## ordered Ga0.75Al0.25P (P-43m), aluminum-site calcium, an ordered alloy
DD-RSH-CAM results
remark: not converged with the cell's size; this method missed its lab check on levels
emission FWHM at 300 K for electron capture in charge state 0: 0.27 eV

## amorphous indium-gallium oxide (3:1 In:Ga), O atom (neighbours Ga at 1.85 Å (which has 4 O), In at 2.14 Å (5 O), In at 2.18 Å (5 O); 2.61 Å from the defect) at an O vacancy (charge 0; the missing O was bonded to 3 In and 1 Ga; nearest metals In at 1.5 Å, In at 2.4 Å, Ga at 2.5 Å, In at 2.6 Å and In at 2.8 Å)
HSE06 on r²SCAN geometries results
remark: such values missed their lab check; a learned potential made the glass; it may ionize in a larger cell; includes a lasting rearrangement of the glass
¹⁷O QCC (C_Q): 5.17 MHz
quadrupolar asymmetry: 0.36

## MgO (Fm-3m), Pt on Mg's site, charge 0, spin 1, about Oh symmetry, nucleus: Mg with 6 O at 2.10 to 2.12 Å, 2.99 Å from the atom with the most spin, mean of 12 alike
PBEsol on HSE06 geometries results
remark: the isotropic part lacks core polarization
isotropic HFCC of magnesium-25: 0.40 MHz
²⁵Mg axial hyperfine parameter b (A∥ = a + 2b): -0.12 MHz

## gaseous MnI, name: manganese monoiodide
binary-encounter-Bethe (BEB) theory on G0W0 levels//ωB97X-D3(BJ) results
remark: not checked against measurements
total electron ionization cross section at 50 eV: 10.0 Å²
total electron ionization cross section at 70 eV: 9.82 Å²
total electron ionization cross section at 100 eV: 9.09 Å²
total electron ionization cross section at 200 eV: 6.90 Å²
total electron ionization cross section at 500 eV: 4.02 Å²
total electron ionization cross section at 1000 eV: 2.45 Å²

## H in the symmetric tilt Σ3(111)/[1-10] GB of fcc Al, most stable interstitial site, one solute atom per 0.83 nm²
r2SCAN results
remark: this method missed its lab check
E_seg relative to an interstitial site in bulk Al (negative if bound): -0.03 eV

## HF adsorbate on the Si-terminated (011) surface of IrSi (axis setting b < a < c) precovered with 10.2 F atoms per nm², 1.57 nm² cell
optB88-vdW//rev-vdW-DF2 results
remark: the same calculation in rev-vdW-DF2 missed its lab check on clean surfaces; the surface itself rearranges; the layer rearranges into a lower form than its reference; an adsorbed state may be short-lived; the layer has a lower arrangement that the search missed; the search may have missed a lower arrangement of the layer; may include a further rebuilding of the surface
binding energy to the surface (negative if bound): -0.31 eV
coverage-induced change in adsorption energy from the clean surface (positive if weaker): 0.02 eV

## gaseous SbCl3(NMe3), name: trichloro(trimethylamine)antimony
PBE0-D3(BJ)//ωB97X-D3(BJ) results
remark: not checked against measurements
IP_vert: 8.86 eV
adiabatic ionisation potential (AIP) for forming the cation as weakly bound fragments: 7.65 eV
adiabatic electron affinity (AEA): 1.57 eV
VDE (anion): 3.34 eV

## Mg at the Σ9 (221)[1-10] symmetric tilt grain boundary in fcc Rh, one solute atom per 0.87 nm²
r2SCAN results
remark: this method missed its lab check
segregation energy at the most stable site, relative to a substitutional site in bulk Rh (negative = favorable segregation): -0.18 eV